{"formula": "intermetallic Fe₆GaAl", "sg": "P4/mmm", "xc": "DFT (r2SCAN)", "interband part of Im ε(ω) at a photon energy of 0.5 eV": 33, "interband part of Im ε(ω) at a photon energy of 0.75 eV": 52, "interband part of Im ε(ω) at a photon energy of 1 eV": 53, "interband part of Im ε(ω) at a photon energy of 1.25 eV": 47, "interband part of Im ε(ω) at a photon energy of 1.5 eV": 45, "interband part of Im ε(ω) at a photon energy of 2 eV": 25}
{"formula": "RbPbSbBr6", "sg": "P312", "xc": "r2SCAN shifted to the HSE06 gap+SOC", "n(0)": 2.08, "optical dielectric constant": 4.32, "n(589 nm)": 2.21, "long-wavelength birefringence": 0.027, "birefringence at 589 nm": 0.041, "reciprocal dispersive power": 9.7}
{"formula": "CaAgZn2Al2", "sg": "P-3m1", "xc": "DFT (r2SCAN)", "abs(C_Q) for Al [MHz]": 4.53, "highest nuclear quadrupole resonance frequency of aluminum [MHz]": 1.36}
{"formula": "Si₃As₄", "sg": "P-43m", "xc": "DFT (r2SCAN)", "ΔH_f [eV per atom]": -0.05}
{"formula": "intermetallic Mg₅Zn", "sg": "P4/mmm", "xc": "DFT (r2SCAN)", "plasma energy ħω_p [eV]": 8.09, "Fermi velocity v_F (rms) [×10⁵ m/s]": 11.5, "resistivity–mean free path product (ρλ) [×10⁻¹⁶ Ω m²]": 9.01, "lowest plasma frequency ω_p [eV]": 7.99, "plasma frequency along the direction where it is highest [eV]": 8.28, "ρ_0λ along the best axis [×10⁻¹⁶ Ω m²]": 8.63}
{"formula": "Rb₂NiS₂ (rubidium nickel sulfide)", "sg": "Immm", "xc": "r2SCAN+rVV10", "average volume per atom [A^3/atom]": 24.3}
{"formula": "MnCsPO₃F₃", "sg": "P2₁", "xc": "r2SCAN+U", "maximum spin moment within an atomic sphere [μ_B]": 3.26, "mean spin-splitting energy over the uppermost 1 eV of the occupied bands [eV]": 0.010, "avg. spin splitting (CBM to CBM + 1 eV) [eV]": 0.002, "energy difference E_non-AM − E_AM between the most stable non-altermagnetic and altermagnetic orders [meV per magnetic atom]": 0.2}
{"formula": "intermetallic MnFeZn₂", "sg": "I4/mmm", "xc": "DFT (r2SCAN)", "average volume per atom [A^3/atom]": 13.1}